Computed values

With r²SCAN, we obtain for RuIrF6 in R-3 a NV (300 K) of 1.6e+21 per cm³, a VB1–VB2 splitting in the spin channel of the VBM of 0.00 eV and a depth of the opposite-spin valence-band top below the VBM of 0.25 eV.

With r2SCAN+U, we obtain for Ca2 Mn1 O6 Pu1 in R-3 a NV (300 K) of 1.7e+20 per cm³, a VB1–VB2 splitting in the spin channel of the VBM of 0.09 eV and a depth of the opposite-spin valence-band top below the VBM of 1.84 eV.

With r2SCAN+U, we obtain for F11 Mn6 O1 in Cm a NV (300 K) of 2.5e+20 per cm³, a VB1–VB2 splitting in the spin channel of the VBM of 0.59 eV and a depth of the opposite-spin valence-band top below the VBM of 0.73 eV.

With r2SCAN+U, we obtain for Cs3 F6 Mo1 in Fm-3m a NV (300 K) of 4.7e+21 per cm³ and a VB1–VB2 splitting in the spin channel of the VBM of 0.00 eV.

Calculations on Br8 In2 Pb1 U1 in P-1 with r2SCAN+U yield a NV (300 K) of 6.9e+19 per cm³, a VB1–VB2 splitting in the spin channel of the VBM of 0.24 eV and a depth of the opposite-spin valence-band top below the VBM of 0.03 eV.

With r2SCAN+U, we obtain for F6 Sr1 W1 in R-3 a NV (300 K) of 1.1e+21 per cm³ and a VB1–VB2 splitting in the spin channel of the VBM of 0.00 eV.

With r2SCAN+U, we obtain for Na6NiO4 in Cc a NV (300 K) of 4.7e+20 per cm³, a VB1–VB2 splitting in the spin channel of the VBM of 0.00 eV and a depth of the opposite-spin valence-band top below the VBM of 0.37 eV.

Calculations on Ba2La3Cu2CmO10 in Amm2 with r²SCAN yield a NV (300 K) of 1.6e+20 per cm³, a VB1–VB2 splitting in the spin channel of the VBM of 0.10 eV and a depth of the opposite-spin valence-band top below the VBM of 0.52 eV.